Formula; Space group; Case; Method; Result
Sc2Ta2GaAs; F222; -; MACE-MPA-0 (machine-learned potential); formation energy -0.42 eV/atom
Pb4AuPd; I422; -; DFT-r2SCAN; calculated band gap 0.00 eV
AlMn2Ta(110) surface; Fm-3m; film 8.4 angstroms in thickness; DFT-PBEsol; work function 4.73 eV
natroxalate (NaCO2); -; -; DFT-HSE06; calculated band gap 5.12 eV
HfN; I4/mmm; Va_N× defect, -1% biaxial (001) strain, 32-atom supercell, Hf-rich conditions; PET-OMat-S (machine-learned potential); formation energy -0.25 eV
MoSeTe; P-6m2; neutral Mo interstitial, under -0.75% of biaxial strain in the (0001) plane, 24-atom cell; rev-vdW-DF2; calculated gap between filled and empty levels 0.000 eV
Hg4ZnSeTe4; R3m; (11-20) surface, 9.0 Å film; PET-OMat-S (machine-learned potential); surface energy 0.10 J/m2
Ti4CN3(110) surface; P4/mmm; film 6.4 angstroms in thickness; DFT-PBE; surface energy 1.30 J/m2
PtPdS2; P2/m; -; MACE-MPA-0 (machine-learned potential); lowest optical phonon at the zone centre (negative if imaginary) 41.28 cm⁻¹
FeB-type HfSi(100) surface; Pnma; film 13.8 angstroms in thickness; DFT-r2SCAN; density of states within about 0.2 eV of the Fermi level 0.426 states/eV per atom
ordered In0.5Al0.5As0.5Sb0.5(11-20) surface; P3m1; film 4.3 angstroms in thickness; DFT-PBEsol; surface energy 0.47 J/m2
ordered GeS0.5Se0.5; Pmc21; -; rVV10; volume 23.7 Å³/atom